With r2SCAN, we obtain for an O vacancy with 2 N in place of 2 O beside it near the interface of orthorhombic HfO2(100) on amorphous SiO2 (offset 0.3 Å from interface no. 1 toward the interior of the orthorhombic HfO<sub>2</sub>) (remark: one site in one model; the defect moves or rebonds away from this site; includes a wider rearrangement of the stack; the same calculation in HSE06 missed its lab check) a CTL (+3/0) relative to the o-HfO<sub>2</sub> VBM of 0.99 eV and a CTL (0/-2) relative to the o-HfO<sub>2</sub> VBM of 4.41 eV.